Computed values

DFT (r2SCAN) run on tetragonal CsPb₂Cl₅ (I4/mcm) finished: ε∞ = 3.79
hybrid DFT (HSE06) run on RbBeF3 (Pm-3m) finished: ε∞ = 2.37, lowest optical phonon frequency at Γ = -476 cm-1, ω_max(Γ) with LO–TO splitting = 545 cm-1
DFT (r2SCAN) run on YPO₄ (Cmcm) finished: ε∞ = 2.89, lowest optical phonon frequency at Γ = -61 cm-1, ω_max(Γ) with LO–TO splitting = 1178 cm-1
DFT (r2SCAN) run on K₃TbCl₆ (R3) finished: ε∞ = 2.36, lowest optical phonon frequency at Γ = 62 cm-1, ω_max(Γ) with LO–TO splitting = 267 cm-1, mean wavenumber of the polar vibrational modes = 109 cm-1
DFT (r2SCAN) run on CdSi(BO₃)₂ (R-3) finished: ε∞ = 3.26, lowest optical phonon frequency at Γ = 152 cm-1, ω_max(Γ) with LO–TO splitting = 1434 cm-1
DFT (r2SCAN) run on NaBeBO₃ (P6₃/m) finished: ε∞ = 2.49, lowest optical phonon frequency = 106 cm-1, ω_max(Γ) with LO–TO splitting = 1446 cm-1, 1/ε∞ − 1/ε_0 = 0.202
DFT (r2SCAN) run on CaNbO3(OH) (Pca21) finished: ε∞ = 4.11, lowest optical phonon frequency at Γ = 58 cm-1, ω_max(Γ) with LO–TO splitting = 3369 cm-1, mean wavenumber of the polar vibrational modes = 169 cm-1
DFT (r2SCAN) run on HfMo₂O₈ (P2₁3) finished: ε∞ = 3.48, lowest optical phonon frequency at Γ = 43 cm-1, ω_max(Γ) with LO–TO splitting = 1022 cm-1